DFT results

[r2SCAN and HSE06] Zn2CuTeO6 (P21/c): maximum polar LO phonon wavenumber = 802 cm⁻¹
[r²SCAN] CdAs (Pbca): maximum polar LO phonon wavenumber = 205 cm⁻¹